Calculations on L10 AuCu (-4.5% biaxial strain in the (100) plane, other dimensions held) with r2SCAN yield a mean distance to the nearest neighbour of 2.606 Å, a shortest distance from Au to its first shell of neighbours of 2.606 Å and a longest distance from Au to its first shell of neighbours of 2.858 Å. With PBEsol, we obtain for a sheet of HfS6Sn2 (+2.4% biaxial strain in its plane) a hole mass (harmonic mean over directions) of 0.386 m_e, an energy relative to the unstrained cell of 11.41 meV/atom and a mean in-plane stress, positive in tension of 1.914 N/m. Calculations on O3Sr2Y [P-3m1] (P3m1 order with 17% unlike pairs) with SCAN+rVV10 (remark: doubtful: it includes the strain energy of another functional's geometry) yield a formation energy of -3.1 eV/atom. With PET-OMat-S (machine-learned potential), we obtain for Hf3Zr3PtSb2 [P-62m] a bulk modulus of 119 GPa.